Task: estimate the RPBE ΔSCF on r2SCAN+rVV10 geometries result for a surface Cu atom (bonded to 9 Cu, and to O of the adsorbate; 0.1 Å above the adsorbate-free surface's top heavy atom) beside intact adsorbed acetone on clean Cu(111) surface (surface concentration Γ = 1.14 nm⁻²).
Answer: Cu 2p3/2 XPS peak position on a Fermi-referenced binding-energy scale calibrated with one measured line 932.47 eV and EB(Cu 2p3/2) − EB(substrate Cu 2p3/2) -0.34 eV